First-principles data

Within r2SCAN meta-GGA, orthorhombic V3Mo2B6 (Cmmm) is found to have a ρ_calc of 6.76 g/cm^3, an energy above the convex hull of competing phases of 19 meV atom⁻¹, an atomisation energy per atom of 6.41 eV/atom and a density of states at the Fermi level of 0.50 per eV per atom.
Within r2SCAN meta-GGA, hexagonal EuYIn (P6_3/mmc) is found to have a net spin moment of 2.39 μB/atom.
scheelite LLF was studied in PBEsol, at the ground state's structure, where its estimated depth of the Ce³⁺ 5d level below the conduction band edge equals 1.38 eV.
Within r2SCAN meta-GGA, cubic LaPd3Se4 (Pm-3n) is found to have a ρ_calc of 7.25 g/cm^3, an energy above the convex hull of competing phases of -10 meV atom⁻¹, an atomisation energy per atom of 4.29 eV/atom and a density of states at the Fermi level of 0.41 per eV per atom.
Ti7Bi (I4/mmm) was studied in r2SCAN+rVV10, where its modulus of rigidity (G) equals 43 GPa and its elastic modulus equals 115 GPa.
cubic GdAuZn2 (Fm-3m) was studied in r2SCAN meta-GGA, where its ρ_calc equals 11.09 g/cm^3, its energy above the convex hull of competing phases equals 116 meV atom⁻¹, its atomisation energy per atom equals 3.05 eV/atom and its density of states at the Fermi level equals 0.26 per eV per atom.
Within r2SCAN meta-GGA, trigonal CaMg2F6 (P-31m) is found to have a net spin moment of 0.00 μB/atom.
monoclinic Cs3PrO3 (C2/m) was studied in r2SCAN0, where its ρ_calc equals 4.91 g/cm^3 and its energy above the convex hull of competing phases equals 69 meV atom⁻¹.
When HfB (phase not stated) is measured, the density is 12.8 g/cm³ (specific gravity). orthorhombic hafnium monoboride (HfB) (Cmcm) was studied in r2SCAN+rVV10, where its ρ_calc equals 12.26 g/cm^3, its atomisation energy per atom equals 7.29 eV/atom and its density of states at the Fermi level equals 0.39 per eV per atom.
Within r2SCAN+rVV10, monoclinic Sn3Ge8VTe12 (Cm) is found to have a ΔH_f of -0.11 eV/atom.
The (110) surface plane of cubic DyAl (Pm-3m) was studied in r2SCAN meta-GGA, where its work function equals 3.39 eV.
Within r2SCAN+rVV10, Cd4MnTe4Se (I-4) is found to have a net spin moment of 0.00 μB/atom.
trigonal Lu8Y7ScO24 (P-3m1) was studied in r2SCAN0, where its net spin moment equals 0.00 μB/atom.
cubic lead hafnate (Pm-3m) was studied in r2SCAN meta-GGA, where its ρ_calc equals 10.21 g/cm^3, its energy above the convex hull of competing phases equals 61 meV atom⁻¹ and its atomisation energy per atom equals 6.26 eV/atom.
orthorhombic AgPS (Pbcn) was studied in r2SCAN meta-GGA, where its net spin moment equals 0.00 μB/atom.
Within r2SCAN (on a learned potential's structures, which DFT didn't relax again where its forces were small, with any size correction from that potential's own relaxations), monoclinic Ba7Ir6O19 (C2/m) (remark: here with no correction for the supercell's size) is found to have a diffusion barrier of oxygen vacancies along the easiest route of 1.84 eV.